{"compound": "intermediate in the aqueous cleavage of the Si-H bond of SiH(SiH3)2-H (a cluster model of silicon) by HF2⁻", "system": "4 further explicit waters, etchant at 1 mol/L, associative path; at this point: adduct", "method": "B3LYP-D4/C-PCM", "internuclear distance of the scissile Si–H bond to the leaving group [Å]": 1.566, "new Si–F bond length [Å]": 1.958, "angle of the new bond relative to the bond to the leaving group [°]": 179}
{"compound": "gaseous SiHMe3⁺", "system": "doublet, cation of: trimethylsilane", "method": "ωB97X-D3(BJ)", "Si–H distance (center to ligand) [Å]": 1.478, "shortest Si–C bond length (central atom to ligand) [Å]": 1.833, "longest center-to-ligand Si–C distance [Å]": 2.235, "smallest carbon–silicon–carbon angle [°]": 101, "largest ∠C–Si–C [°]": 120, "minimum C-Si-H angle [°]": 95}
{"compound": "the gas-phase abstraction SiH3N(CH3)2 + Cl → SiH2N(CH3)2 + HCl", "method": "ωB97X-D3(BJ)", "distance between the Si and H atoms of the reacting bond in the first reactant [Å]": 1.49, "Mayer bond index for the Si-H bond that reacts in the first reactant": 0.95, "Si partial charge in the first reactant (Hirshfeld scheme) [e]": 0.34}
{"compound": "gaseous SiHI⁻", "system": "doublet, anion of: iodosilylene", "method": "ωB97X-D3(BJ)", "distance between Si and H [Å]": 1.536, "distance between Si and I [Å]": 2.614, "hydrogen–silicon–iodine angle [°]": 92}
{"compound": "the first transition state in the aqueous cleavage of the Si-H bond of Si(OSiH3)2(SiH3)-H (a cluster model of silicon's native oxide) by HF2⁻", "system": "3 further explicit waters, etchant at 1 mol/L, associative path; at this point: Si-O forms and H transfer", "method": "B3LYP-D4/C-PCM", "internuclear distance of the scissile Si–H bond to the leaving group [Å]": 1.478, "magnitude of the imaginary wavenumber [cm-1]": 162, "forming Si–O bond distance [Å]": 2.082, "angle θ between the incipient bond and the bond to the leaving group (LG) [°]": 80}
{"compound": "first transition state in the aqueous oxidation of the Si-H bond of Si(OH)-H on an edge of a ten-atom cage cut from silicon and capped with H, as on a (100) face (a cluster model of silicon) by peracetic acid", "system": "3 further explicit waters, etchant at 1 mol/L, multistep oxidation; at this point: Si-O forms and 3 H transfers", "method": "B3LYP-D4/C-PCM", "internuclear distance of the scissile Si–H bond to the leaving group [Å]": 1.543, "magnitude of the imaginary wavenumber [cm-1]": 432, "forming Si–O bond distance [Å]": 1.953, "angle θ between the incipient bond and the bond to the leaving group (LG) [°]": 173}
{"compound": "the intermediate in the aqueous oxidation of the Si-H bond of Si(SiH3)3-H (a cluster model of silicon) by HO2⁻", "system": "3 further explicit waters, etchant at 1 mol/L, multistep oxidation; at this point: adduct", "method": "B3LYP-D4/C-PCM", "internuclear distance of the scissile Si–H bond to the leaving group [Å]": 1.589, "new Si–O bond length [Å]": 1.947, "angle of the new bond relative to the bond to the leaving group [°]": 175}
{"compound": "first transition state in the aqueous cleavage of the Si-H bond of SiH(SiH3)2-H (a cluster model of silicon) by water (helped by NH3)", "system": "3 further explicit waters, etchant at 1 mol/L, associative path; at this point: Si-O forms and H transfer", "method": "B3LYP-D4/C-PCM", "internuclear distance of the scissile Si–H bond to the leaving group [Å]": 1.492, "magnitude of the imaginary wavenumber [cm-1]": 63, "forming Si–O bond distance [Å]": 2.114, "angle θ between the incipient bond and the bond to the leaving group (LG) [°]": 84}
{"compound": "insertion reaction SiHCl3 + SiH2 → SiH3SiCl3 in the gas phase", "method": "ωB97X-D3(BJ)", "distance between the Si and H atoms of the reacting bond in the first reactant [Å]": 1.47, "Mayer bond index for the Si-H bond that reacts in the first reactant": 0.94, "Si partial charge in the first reactant (Hirshfeld scheme) [e]": 0.35}
{"compound": "gas-phase transition state en route from WO2Cl2 and SiH4 to the addition product WH(O)(SiH3O)Cl2", "system": "singlet reaction channel", "method": "ωB97X-D3(BJ)", "distance between the Si and H atoms of the bond being broken [Å]": 1.71, "Si-H Mayer bond order (breaking bond)": 0.44, "forming W–H bond length [Å]": 1.83, "W–H Mayer bond order (forming bond)": 0.48, "forming Si–O bond length [Å]": 1.94, "Si–O Mayer bond order (forming bond)": 0.55}
{"compound": "transition state of the gas-phase silylation SiH(N(CH3)2)3 + SiH4 → CH3N(CH3)Si(N(CH3)2)(SiH3)N(CH3)CH3 + H2", "system": "singlet reaction channel", "method": "ωB97X-D3(BJ)", "Si-H distance (shorter breaking bond) [Å]": 1.73, "Si-H Mayer bond order (shorter breaking bond)": 0.36, "Si-H distance (longer breaking bond) [Å]": 1.88, "Si-H Mayer bond order (longer breaking bond)": 0.29, "forming Si-Si bond distance [Å]": 2.64, "Mayer bond order for the newly forming silicon–silicon bond": 0.50}
{"compound": "gaseous SiH2(iPr)", "system": "name: dihydrido(isopropyl)silicon", "method": "ωB97X-D3(BJ)", "Si–H distance (center to ligand) [Å]": 1.494, "Si–C distance (center to ligand) [Å]": 1.886, "carbon–silicon–hydrogen angle [°]": 111, "bond angle ∠(H–Si–H) [°]": 109}
{"compound": "gaseous SiH(OSiH3)⁻", "system": "doublet, anion of: hydrido(siloxo)silicon", "method": "ωB97X-D3(BJ)", "Si–H distance (center to ligand) [Å]": 1.566, "Si–O distance (center to ligand) [Å]": 1.768, "H-Si-O angle (at the central atom) [degrees]": 95}
{"compound": "gaseous SiHBr⁺", "system": "doublet, cation of: bromosilylene", "method": "ωB97X-D3(BJ)", "distance between Si and H [Å]": 1.497, "distance between Si and Br [Å]": 2.100, "bromine–silicon–hydrogen angle [°]": 117}
{"compound": "gaseous SiH2(NCMe)⁺", "system": "doublet, cation of: (acetonitrile)dihydridosilicon", "method": "ωB97X-D3(BJ)", "Si–H distance (center to ligand) [Å]": 1.474, "distance between Si and N [Å]": 1.823, "bond angle ∠(H–Si–H) [°]": 118, "hydrogen–silicon–nitrogen angle [°]": 103}
{"compound": "gas-phase addition pathway from MoO2I2 + SiH4 to MoH(O)(SiH3O)I2", "method": "ωB97X-D3(BJ)", "Si···H separation in the product after cleavage of this bond [Å]": 4.07, "BO_Mayer(Si–H) of the broken bond in the product": 0.00, "r(Mo–H) for the bond formed in the product [Å]": 1.66, "BO_Mayer(Mo–H) of the new bond in the product": 0.88, "r(Si–O) for the bond formed in the product [Å]": 1.67, "BO_Mayer(Si–O) of the new bond in the product": 0.95}